DFT results

Formula & Case & Functional & Remark & Kinematic minimum of the He ion energy for producing the threshold recoil [eV] & Kinematic minimum of the Ne ion energy for producing the threshold recoil [eV] & Kinematic minimum of the Ar ion energy for producing the threshold recoil [eV] & Kinematic minimum of the Kr ion energy for producing the threshold recoil [eV] & Kinematic minimum of the Xe ion energy for producing the threshold recoil [eV] & min. e-beam energy for threshold recoil [keV] \\
\hline
(2×1)-O phase on W(110), with half a monolayer of O in threefold hollow sites & recoil ejection of O from the surface, kicked atom O, the highest in the slab, with 3 O-W bonds to the surface, launched at 50° to the outward surface normal, azimuth random among open directions, cell area 1.13 nm², 0 K & r2SCAN molecular dynamics & this method missed its lab check on differences between elements' cohesive energies; from the kinematics of one elastic head-on hit from behind, so not a sputtering threshold & 13.7 & 8.86 & 10.7 & 16.2 & 22.6 & 60.2 \\
HCl-modified H-Si(110) (originally one H on each top Si, 1.6 HCl/nm² added) & recoil ejection of Cl from the surface, 1.25 nm² slab at 0 K, outermost Cl launched along the outward normal, 1 bond to substrate Si & r2SCAN molecular dynamics & this method missed its lab check on differences between elements' cohesive energies; from the kinematics of one elastic head-on hit from behind, so not a sputtering threshold & 11.4 & 4.49 & 4.17 & 4.97 & 6.20 & 63.2 \\